With r2SCAN on HSE06 geometries, we obtain for V_Si in Si (charge +1, spin 1/2, about D2d symmetry, nucleus: Si with 4 Si at 2.34 to 2.39 Å, 2.35 Å from the atom with the most spin, mean of 8 alike) (remark: the ground state is unsure; may not be the lowest state of this charge; not fully relaxed; not the lowest state that a search found; the isotropic part lacks core polarization) a ²⁹Si isotropic hyperfine coupling constant of -8.01 MHz and a ²⁹Si anisotropic HFCC A_aniso (A∥ = A_iso + 2A_aniso) of -2.61 MHz.